Crystal; Symmetry; Case; Method; Remark; Result
GaN; P63mc, no. 186; ordered Al-for-Ga substitution (1 per 8 Ga sites), wurtzite structure, neutral Ga7AlN8 cell of symmetry P3m1, in tension along [0001], other stresses relaxed; HSE06 on r2SCAN geometries; "not checked against measurements; earlier instabilities weren't tested"; tensile σ_ideal (estimated at r2SCAN ε_peak) 35.7 GPa
Σ3 (110) twist grain boundary in bcc Mo; -; pulled along its normal at 0 K with the lateral lattice held, 39-site bicrystal 2.7 Å across at its narrowest with boundaries 15 Å apart, 450 eV cutoff; DFT (PBEsol); "not checked against measurements; usually a few % past an instability"; ideal tensile strength (ITS, max. normal stress) 42.1 GPa
TiN; Fm-3m, no. 225; ordered Hf-for-Ti substitution (1 per 8 Ti sites), neutral Ti7HfN8 cell of symmetry Fm-3m, in tension along [100], other stresses relaxed; RPBE; "not checked against measurements; earlier instabilities weren't tested; the pure host has one before its peak"; "ideal strength in tension (first peak of the true stress vs. strain curve) 27.4 GPa; nominal tensile strain at the stress maximum 12.5 %; ideal tensile strength change (σ_alloy − σ_host)/σ_host -3.2 %"
ZnS; F-43m; in tension along [100], other stresses relaxed; RPBE; "the same calculation in r2SCAN missed its lab check; in r2SCAN an instability sets in before the peak"; ideal strength in tension (first peak of the true stress vs. strain curve) 25.0 GPa
CoSi; P213, no. 198; B20 structure, in tension along [110], other stresses relaxed; DFT (PBEsol); the same calculation in r2SCAN missed its lab check; ideal strength in tension (first peak of the true stress vs. strain curve) 25.9 GPa
W; Im-3m; ordered alloy with Bi on 1 of 16 W sites, neutral W15Bi cell of symmetry Pm-3m, in tension along [100], other stresses relaxed; RPBE; "not checked against measurements; earlier instabilities weren't tested"; "ideal strength in tension (first peak of the true stress vs. strain curve) 19.2 GPa; nominal tensile strain at the stress maximum 15 %; ideal tensile strength change (σ_alloy − σ_host)/σ_host -29.9 %"
Pt; Fm-3m, no. 225; in tension along [111], other stresses relaxed; DFT (PBEsol); "the same calculation in r2SCAN missed its lab check; sensitive to the electronic smearing; in r2SCAN an instability sets in before the peak"; ideal strength in tension (first peak of the true stress vs. strain curve) 26.8 GPa
SrF2; Fm-3m; fluorite-type structure, in tension along [100], other stresses relaxed; RPBE; "the same calculation in r2SCAN missed its lab check; in r2SCAN an instability sets in before the peak"; ideal strength in tension (first peak of the true stress vs. strain curve) 26.5 GPa
MgF2; P42/mnm, no. 136; rutile-type structure, in tension along [001], other stresses relaxed; DFT (r2SCAN); "this method missed its lab check; in r2SCAN an instability sets in before the peak"; "ideal strength in tension (first peak of the true stress vs. strain curve) 24.4 GPa; normalised ideal strength σ_id/E 0.137"
WC; P-6m2, no. 187; WC-type structure, under a constant hydrostatic pressure of 8 GPa, in tension along [0001], other stresses relaxed, stress and strain counted from the hydrostatic state; DFT (PBEsol); "not checked against measurements; in r2SCAN an instability sets in before the peak"; "ideal strength in tension (first peak of the true stress vs. strain curve) 116.7 GPa; nominal tensile strain at the stress maximum 30 %"
NaCl; Fm-3m; in tension along [111], other stresses relaxed; HSE06 on r2SCAN geometries; "the same calculation in r2SCAN missed its lab check; in r2SCAN an instability sets in before the peak"; tensile σ_ideal (estimated at r2SCAN ε_peak) 12.1 GPa
PtAl2; Fm-3m, no. 225; fluorite-type structure, under a constant hydrostatic tension of 2 GPa, in tension along [100], other stresses relaxed, stress and strain counted from the hydrostatic state; RPBE; "not checked against measurements; in r2SCAN an instability sets in before the peak"; "ideal strength in tension (first peak of the true stress vs. strain curve) 30.2 GPa; nominal tensile strain at the stress maximum 52.5 %"
SnO2; P42/mnm, no. 136; rutile-type structure, in tension along [100], other stresses relaxed; DFT (PBEsol); "the same calculation in r2SCAN missed its lab check; in r2SCAN an instability sets in before the peak"; ideal strength in tension (first peak of the true stress vs. strain curve) 24.4 GPa
A1 (fcc) Cu as an ideal crystal; -; pulled normal to (553) at 0 K with the lateral lattice held and no shear, in its smallest cell, which allows no slip; RPBE; not checked against measurements; ideal tensile strength (ITS, max. normal stress) 18.0 GPa
SiO2; P42/mnm, no. 136; rutile-type structure, in tension along [110], other stresses relaxed; RPBE; "the same calculation in r2SCAN missed its lab check; in r2SCAN an instability sets in before the peak"; ideal strength in tension (first peak of the true stress vs. strain curve) 24.8 GPa
WS2; P63/mmc, no. 194; 2H polytype, in tension along [0001], other stresses relaxed; r2SCAN+rVV10; this method missed its lab check; "ideal strength in tension (first peak of the true stress vs. strain curve) 1.81 GPa; normalised ideal strength σ_id/E 0.036"
Y2O3; Ia-3, no. 206; bixbyite-type structure, in tension along [110], other stresses relaxed; DFT (r2SCAN); this method missed its lab check; "ideal strength in tension (first peak of the true stress vs. strain curve) 19.0 GPa; normalised ideal strength σ_id/E 0.107"
Ti5Si3; P63/mcm, no. 193; Mn5Si3-type structure, in tension along [0001], other stresses relaxed; DFT (PBEsol); "the same calculation in r2SCAN missed its lab check; in r2SCAN an instability sets in before the peak"; ideal strength in tension (first peak of the true stress vs. strain curve) 26.1 GPa
Mo3Si; Pm-3n, no. 223; Cr3Si-type structure, in tension along [110], other stresses relaxed; DFT (r2SCAN); "this method missed its lab check; in r2SCAN an instability sets in before the peak"; "ideal strength in tension (first peak of the true stress vs. strain curve) 32.1 GPa; normalised ideal strength σ_id/E 0.096"
Co; P63/mmc; in tension along [2-1-10], other stresses relaxed; RPBE; "the same calculation in PBEsol missed its lab check; the functionals may not fail in the same way"; ideal strength in tension (first peak of the true stress vs. strain curve) 8.93 GPa
NbSi2; P6222; C40 structure, in tension along [0001], other stresses relaxed; DFT (PBEsol); "the same calculation in r2SCAN missed its lab check; in r2SCAN an instability sets in before the peak"; ideal strength in tension (first peak of the true stress vs. strain curve) 36.9 GPa
InP; F-43m; ordered alloy with Mn on 1 of 8 In sites, neutral In7MnP8 cell of symmetry F-43m, in tension along [111], other stresses relaxed; DFT (r2SCAN); "not checked against measurements; earlier instabilities weren't tested"; "ideal strength in tension (first peak of the true stress vs. strain curve) 13.0 GPa; nominal tensile strain at the stress maximum 17.5 %; ideal tensile strength change (σ_alloy − σ_host)/σ_host 3.0 %"
TiAl; P4/mmm, no. 123; L10 structure, under a constant hydrostatic tension of 2 GPa, in tension along [001], other stresses relaxed, stress and strain counted from the hydrostatic state; RPBE; "not checked against measurements; in r2SCAN an instability sets in before the peak"; "ideal strength in tension (first peak of the true stress vs. strain curve) 24.3 GPa; nominal tensile strain at the stress maximum 35 %"
perfect crystal of hcp Ru; -; pulled normal to (11-21) at 0 K with the lateral lattice held and no shear, in its smallest cell, which allows no slip; DFT (r2SCAN); not checked against measurements; ideal tensile strength (ITS, max. normal stress) 47.7 GPa